Calculated properties

When Bi2SeSTe [Cm] is calculated with vdW-DF, the energy of mixing from Bi2Se2Te and Bi2S2Te in the R-3m structure is 0.250 meV/atom.